GaAlSb2 in P21/m, #11
functional: DFT (PBEsol)
remark: without LO-TO splitting
highest optical phonon frequency at Γ: 322 cm⁻¹

Sn2Si3C4Ge in R3m, at 3 GPa
functional: DFT (PBEsol)
lowest ω_opt(Γ) (< 0 if imaginary): 62.99 cm⁻¹

K4CuP2S8 in P-1, #2
functional: MACE-MPA-0+D3(BJ) (machine-learned potential)
ΔH_f: -0.9 eV atom⁻¹

L12 AuPd3
functional: HSE06 hybrid DFT
mean atomic volume: 16 Å^3/atom